Simulation summary

r²SCAN ΔSCF on r²SCAN+rVV10 geometries gives a surface Zn atom (bonded to 3 O, and to Zn of the adsorbate; 1.4 Å below the adsorbate-free surface's top heavy atom) beside intact adsorbed ZnEt2 on hydroxylated wurtzite ZnO(0001) (5.6 bridging OH/nm²) (surface coverage 0.92 nm⁻²) (remark: its lab check passed, but had no case like this; the slab has an unscreened polarization field; at best metastable, as a reacted form is lower; a bond of the surface opens) a final-state contribution to the Zn 2p3/2 core-level shift relative to the substrate peak of -0.12 eV.